elementary step HCOOH* → COOH* + H* on Rh(111) precovered with 1.9 cyclopentadienyl groups per nm², supercell area of 1.57 nm² | rev-vdW-DF2 | transition-state C–H bond length for the bond being broken 1.19 angstrom | magnitude of the imaginary frequency at the transition state in the rigid-slab approximation 206 1/cm | q_Bader(ads) at the TS -0.33 e | ZPE(TS) − ZPE(reactant state) -0.06 eV